Simulation summary

crystal & system & functional & remark & result \\
\hline
the reaction Cu(dmap)2* → Cu(CH3N(CH3)CH2CH(CH2)O)(dmap)* + H* on Al-terminated θ-CuAl2(001) & dmap: 1-dimethylamino-2-propoxide & harmonic transition-state theory on optB88-vdW//rev-vdW-DF2 & the same calculation in rev-vdW-DF2 missed its lab check on barriers; a bond is so stretched that an adsorbate may be little more than its pieces & 200 °C forward rate constant, log10(k/s⁻¹) -4.5; 300 °C forward rate constant, log10(k/s⁻¹) -1.4; 400 °C forward rate constant, log10(k/s⁻¹) 0.8 \\
C6H6(ad) → cyclo-CCHCHCHCHCH(ad) + H(ad) on platinum (111) & - & harmonic transition-state theory on RPBE//rev-vdW-DF2 & - & 200 °C forward rate constant, log10(k/s⁻¹) -2.6; 300 °C forward rate constant, log10(k/s⁻¹) 0.3; 400 °C forward rate constant, log10(k/s⁻¹) 2.3; log10 of the backward rate constant in site⁻¹ s⁻¹ at 300 °C and unit coverages 7.4; log10 γ at 300 °C, γ = reaction probability per gas-surface collision -16.0 \\
the reaction MoO2Cl2* → MoO2Cl* + Cl* on Si-terminated tetragonal MoSi2(112) precovered with 4.0 N(CH3)2 per nm² & 1.24 nm² cell & harmonic transition-state theory on r²SCAN+rVV10//rev-vdW-DF2 & the same calculation in rev-vdW-DF2 missed its lab check on clean surfaces' barriers; the surface itself rearranges; it may split as it lands; the saddle has no imaginary mode on a rigid slab; may be too fast, as any rise to the separated fragments isn't counted & 200 °C forward rate constant, log10(k/s⁻¹) 10.0; 300 °C forward rate constant, log10(k/s⁻¹) 10.5; 400 °C forward rate constant, log10(k/s⁻¹) 10.8 \\
Si3H8(ads) → SiH3SiHSiH3(ads) + H(ads) on Si-terminated CoSi2(111) at an EtCp precoverage of 3.4 nm⁻² & 1.49 nm² cell & harmonic transition-state theory on optB88-vdW//rev-vdW-DF2 & the same calculation in rev-vdW-DF2 missed its lab check on clean surfaces' barriers; the layer has a lower arrangement that the search missed & 200 °C forward rate constant, log10(k/s⁻¹) -9.8; 300 °C forward rate constant, log10(k/s⁻¹) -6.3; 400 °C forward rate constant, log10(k/s⁻¹) -3.8; log₁₀ of the reaction probability per gas-surface collision at 300 °C, without blocking by the layer -17.6 \\
reaction HfI4* + Si* → HfI3* + SiI* on Si-terminated HfSi(210) (axes b < c < a) & - & harmonic transition-state theory on rev-vdW-DF2 & this method missed its lab check on barriers & log10 of the forward reaction rate per site in s⁻¹ at unit coverages and 200 °C 7.0; log10 of the forward reaction rate per site in s⁻¹ at unit coverages and 300 °C 7.9; log10 of the forward reaction rate per site in s⁻¹ at unit coverages and 400 °C 8.6; log10 of the backward rate constant in site⁻¹ s⁻¹ at 300 °C and unit coverages 11.4 \\
the reaction AlH2(Me-amd)* → AlH2* + Me-amd* on Al-terminated Ni2Al3(10-11) & Me-amd: N,N'-dimethylacetamidinate & harmonic transition-state theory on optB88-vdW//rev-vdW-DF2 & the same calculation in rev-vdW-DF2 missed its lab check on barriers; the barrier may be far too high, as the path may not begin at the reactant's lowest pose; no saddle, as the path falls straight to the products & 200 °C forward rate constant, log10(k/s⁻¹) 6.8; 300 °C forward rate constant, log10(k/s⁻¹) 8.1; 400 °C forward rate constant, log10(k/s⁻¹) 9.0; log10 of the backward rate constant in site⁻¹ s⁻¹ at 300 °C and unit coverages 8.1; log10 γ at 300 °C, γ = reaction probability per gas-surface collision 0.0 \\
Si2Cl6(ads) → SiCl2SiCl3(ads) + Cl(ads) on C54 TiSi2(111) (Si termination, CH3 precoverage 8.8 nm⁻²) & 1.36 nm² cell & harmonic transition-state theory on RPBE//rev-vdW-DF2 & the surface itself rearranges; may include a further rebuilding of the surface; the barrier may be too low, as DFT didn't follow the whole path; may be too fast, as any rise to the separated fragments isn't counted; the reactant is unbound in this method, so this means little & 200 °C forward rate constant, log10(k/s⁻¹) -13.8; 300 °C forward rate constant, log10(k/s⁻¹) -9.2; 400 °C forward rate constant, log10(k/s⁻¹) -5.9 \\
reaction W(CH3)* → W* + CH3* on Si-terminated tetragonal WSi2(112) precovered with 4.8 CH per nm² & 1.24 nm² cell & harmonic transition-state theory on rev-vdW-DF2 & this method missed its lab check on clean surfaces' barriers; the surface itself rearranges; only an estimate, as no saddle converged & 200 °C forward rate constant, log10(k/s⁻¹) -3.3; 300 °C forward rate constant, log10(k/s⁻¹) -0.6; 400 °C forward rate constant, log10(k/s⁻¹) 1.2 \\
cleavage of hydrogen from surface-bound CH3CH2CH3, with CH3CH2CH2 and H both staying adsorbed, on Mo5Si3(110) terminated by silicon & - & harmonic transition-state theory on RPBE//rev-vdW-DF2 & the reactant is unbound in this method, so this means little & 200 °C forward rate constant, log10(k/s⁻¹) -2.0; 300 °C forward rate constant, log10(k/s⁻¹) 0.3; 400 °C forward rate constant, log10(k/s⁻¹) 1.9 \\
the reaction Al(CH3CH(CH2)CH3)2F* → Al(CH3CH(CH2)CH3)F* + CH3CH(CH2)CH3* on Al-terminated NiAl(100) & - & harmonic transition-state theory on optB88-vdW//rev-vdW-DF2 & the same calculation in rev-vdW-DF2 missed its lab check on barriers; the barrier may be far too high, as the top wasn't joined to the reactant; no saddle, as the path falls straight to the products & 200 °C forward rate constant, log10(k/s⁻¹) 8.2; 300 °C forward rate constant, log10(k/s⁻¹) 8.9; 400 °C forward rate constant, log10(k/s⁻¹) 9.4; log10 of the backward rate constant in site⁻¹ s⁻¹ at 300 °C and unit coverages 5.3; log10 γ at 300 °C, γ = reaction probability per gas-surface collision 0.0 \\
IrF6(ads) → IrF5(ads) + F(ads) on Ir(211) at a B precoverage of 3.7 nm⁻² & 1.09 nm² cell & harmonic transition-state theory on RPBE//rev-vdW-DF2 & may be too fast, as any rise to the separated fragments isn't counted; further bonds break past the saddle & 200 °C forward rate constant, log10(k/s⁻¹) 13.0; 300 °C forward rate constant, log10(k/s⁻¹) 13.1; 400 °C forward rate constant, log10(k/s⁻¹) 13.1; log10 γ at 300 °C, γ = reaction probability per gas-surface collision 0.0 \\
reaction Hf(NH2)Cp2Cl2* → Hf(NH2)Cp2Cl* + Cl* on Hf/N-terminated HfN(100) & - & harmonic transition-state theory on optB88-vdW//rev-vdW-DF2 & the same calculation in rev-vdW-DF2 missed its lab check on barriers; an adsorbate's ring lies on the surface, and has nearly left its metal & 200 °C forward rate constant, log10(k/s⁻¹) 7.5; 300 °C forward rate constant, log10(k/s⁻¹) 8.4; 400 °C forward rate constant, log10(k/s⁻¹) 9.0 \\
the reaction CH3CH2I* → CH2CH2I* + H* on Ru(0001) precovered with 1.3 hfac per nm² & 1.59 nm² cell, hfac: hexafluoroacetylacetonate & harmonic transition-state theory on rev-vdW-DF2 & this method missed its lab check on clean surfaces' barriers; may be too fast, as any rise to the separated fragments isn't counted; a reactant or product has no intact minimum; further bonds break past the saddle & 200 °C forward rate constant, log10(k/s⁻¹) 11.7; 300 °C forward rate constant, log10(k/s⁻¹) 11.9; 400 °C forward rate constant, log10(k/s⁻¹) 12.1 \\
reaction H2* → 2 H* on Al-terminated Al3Ta(110) precovered with 21.5 H per nm² & 1.4 nm² cell & harmonic transition-state theory on r²SCAN+rVV10//rev-vdW-DF2 & the same calculation in rev-vdW-DF2 missed its lab check on clean surfaces' barriers; the barrier may be too high, as the path starts above the reactants' lowest state; the layer rearranges into a higher form than its reference, and a lower one may exist; the layer is metastable & 200 °C forward rate constant, log10(k/s⁻¹) -3.2; 300 °C forward rate constant, log10(k/s⁻¹) -0.9; 400 °C forward rate constant, log10(k/s⁻¹) 0.8; log₁₀ of the reaction probability per gas-surface collision at 300 °C, without blocking by the layer -13.1 \\
surface reaction CH3CH(CH3)OH* → CH3C(CH3)OH* + H* on the (110) face of molybdenum with 1.1 preadsorbed C6H5CH3 per nm² & 1.75 nm² cell & harmonic transition-state theory on optB88-vdW//rev-vdW-DF2 & the same calculation in rev-vdW-DF2 missed its lab check on clean surfaces' barriers; may be too fast, as any rise to the separated fragments isn't counted & 200 °C forward rate constant, log10(k/s⁻¹) 3.8; 300 °C forward rate constant, log10(k/s⁻¹) 5.3; 400 °C forward rate constant, log10(k/s⁻¹) 6.3 \\
surface reaction SiH3SiH(a) → SiH3(a) + SiH(a) on ZrSi2(021) terminated by Si (cell with c < a < b) & - & harmonic transition-state theory on rev-vdW-DF2 & this method missed its lab check on barriers; a bond is so stretched that an adsorbate may be little more than its pieces; the barrier may be far too high, as the path may not begin at the reactant's lowest pose; the path may not begin at the reactant's pose & 200 °C forward rate constant, log10(k/s⁻¹) 7.3; 300 °C forward rate constant, log10(k/s⁻¹) 8.3; 400 °C forward rate constant, log10(k/s⁻¹) 9.0 \\